Within DD-RSH-CAM, the Sn_Mg defect in cubic ordered Mg₀.₂₅Zn₀.₇₅Se [P4̄3m, no. 215] (ordered phase of the alloy) is found to have a Sn–Se nearest-neighbour bond length for charge +2 of 2.54 Å, a displacement of Sn from the lattice site in charge state +2 of 0.01 Å, a Sn–Se nearest-neighbour bond length for charge 0 of 2.81 Å and a displacement of Sn from the lattice site in charge state 0 of 0.05 Å.